{"compound": "palladium", "system": "slab model of the (001) surface, about 10 Å thick", "method": "DFT (PBEsol)", "a-axis lattice constant [Å]": 2.738, "average nearest-neighbor distance [Å]": 2.720, "vertical distance between the top and bottom atoms [Å]": 7.668}
{"compound": "tetragonal Na₃LiGa₄S₈", "space_group": "P4̄", "method": "PET-MAD-S 1.6 (machine-learned potential)", "remark": "doubtful: the cell and its end members may not have kept one structure", "mixing energy relative to NaGaS₂ and LiGaS₂ in the I4̄2d structure [meV atom⁻¹]": 16.32}
{"compound": "tantalum nitride", "system": "slab model of the (112̄0) surface, about 7 Å thick, with V for the outermost Ta", "method": "DFT (PBEsol)", "remark": "doubtful", "DOS within ~0.2 eV of EF [states/eV per atom]": 0.388, "largest atomic spin magnetic moment [μ_B]": 1.254}
{"compound": "BiSb", "space_group": "R3m", "system": "(11-20) surface, 6.7 Å film", "method": "DFT (PBE)", "ionization energy [eV]": 4.45}
{"compound": "Si2N2O", "space_group": "Cmc21", "system": "neutral Cu interstitial, 30-atom cell, from the pure elements", "method": "SevenNet-l3i5 (machine-learned potential)", "formation enthalpy [eV]": 2.81}
{"compound": "trigonal Pb₃C₂Ge", "space_group": "P3m1", "system": "(112̄0) surface, 8.0 Å film", "method": "PBE+D3", "remark": "doubtful: it includes the strain energy of another functional's geometry", "surface energy [J/m²]": 0.67}
{"compound": "IrCo", "space_group": "R-3m", "system": "(11-20) surface, 5.2 Å film", "method": "DFT-LDA", "surface energy [J/m²]": 3.31}
{"compound": "rhombohedral chromium silicon telluride", "space_group": "R3̄", "system": "nanosheet, 2 layers", "method": "DFT-LDA", "electron affinity (EA) [eV]": 4.83}
{"compound": "rhombohedral GeSb₂S₂Te₂", "space_group": "R3m", "system": "nanosheet, 2 layers", "method": "HSEsol", "remark": "doubtful: the step to a band edge, which was taken from another method's bands, may not hold here", "calculated direct band gap [eV]": 0.374}
{"compound": "trigonal WSiC₂", "space_group": "P3m1", "method": "PET-OMat-S (machine-learned potential)", "shear modulus (VRH average) [GPa]": 80.23, "isotropic Young's modulus in the Voigt–Reuss–Hill (VRH) scheme [GPa]": 214.3, "elastic tensor component C11 [GPa]": 331.1, "elastic tensor component C12 [GPa]": 176.5, "elastic tensor component C13 [GPa]": 121.7, "elastic tensor component C33 [GPa]": 457.9}
{"compound": "trigonal TaSi₄C₅", "space_group": "P3m1", "system": "indium atom occupying a silicon lattice site (site 4 of 4), 1 in 28", "method": "DFT (PBEsol)", "DOS within ~0.4 eV of EF [states/eV per atom]": 0.200}
{"compound": "GeSi3", "space_group": "R3m", "system": "(11-20) surface, 7.8 Å film, hydrogen-capped", "method": "DFT (PBEsol)", "calculated direct band gap [eV]": 1.087}